When a random solid solution of BaCr0.25Co0.75P2O7 (P-1) is calculated with r2SCAN+U, the mean first-shell distance R for Cr–O pairs is 2.11 Å and the mean first-shell distance R for Co–O pairs is 2.07 Å. We ran HSE06 on Re on Mo's site next to Se on S's site in 2H-MoS2 (P63/mmc) (remark: shallow levels aren't counted) and found that its highest stable charge state is 1 e and its lower limit of the stable charge-state range is -1 e. When V(P)^× in manganese(II) phosphate (Mn3(PO4)2) (P21/c) (P-rich) is calculated with r2SCAN+U, the ΔEf without atomic relaxation is 15.71 eV and the net moment change is -1 μB. When W2CuDyO8 (1 0 0) (P-1) (terminated by a half-occupied layer of CuO2, with O beneath, from the bulk band edges) is calculated with HSE06 (remark: 4f levels left out), the electron affinity is 4.28 eV. When interstitial O in Mg3(BO3)2 (Pnnm) is calculated with DD-RSH-CAM (remark: further charges may be stable), the (+1/0) level relative to the valence band maximum is 2.45 eV, the donor ionization energy (+1/0) is 7.25 eV, the (0/-2) level relative to the valence band maximum is 5.08 eV and the (0/-2) level's depth below the conduction band minimum is 4.62 eV. We ran r2SCAN+rVV10 with HSE06 band edges on Sb(Sn) in Sn8Ba13Si6As22 (I-42m) (remark: further charges may be stable) and found that its (+1/-1) level relative to the valence band maximum is 0.78 eV and its (+1/-1) level's depth below the conduction band minimum is 0.39 eV. When the (01-14) face of thallium aluminum sulfate (TlAl(SO4)2) (P-3m1) (terminated by 2 O, with O beneath) is calculated with r2SCAN, the vertical relaxation of surface oxygen (negative towards the centre of the slab) is 0.52 Å. We ran HSE06 on Se vacancy in TlCuThSe3 (Cmcm) (site 8f at 0 0.37 0.57) (remark: further charges may be stable) and found that its (+2/+1) level relative to the valence band maximum is 1.16 eV, its (+2/+1) level's depth below the conduction band minimum is 1.10 eV, its (+1/0) level relative to the valence band maximum is 1.36 eV, its donor ionization energy (+1/0) is 0.90 eV, its (0/-2) level relative to the valence band maximum is 2.10 eV and its (0/-2) level's depth below the conduction band minimum is 0.16 eV. We ran r2SCAN with HSE06 band edges on As(Se) in CuYSe2 (C2/m) (site 4i at 0.38 0 0.71, in the growth that favours it most) and found that its E_form (EF at midgap) is 1.07 eV. When GeSiS4 (0 0 1) (I-4) (terminated by a half-occupied layer of Ge, with 2 S beneath) is calculated with r2SCAN, the position of filled surface states above the valence band edge is 0.60 eV and the mean in-plane tensile surface stress is 0.7 N/m. We ran r2SCAN on Cu6BaAs2 (1 0 1) (P4/mmm) (As-terminated, with Cu beneath) and found that its work function is 4.07 eV. We ran r2SCAN on Y3RbF10 (1 0 0) (Fm-3m) (Y-terminated, with a half-occupied layer of Rb and 4 F beneath) and found that its vertical relaxation of surface yttrium (negative towards the centre of the slab) is -1.11 Å.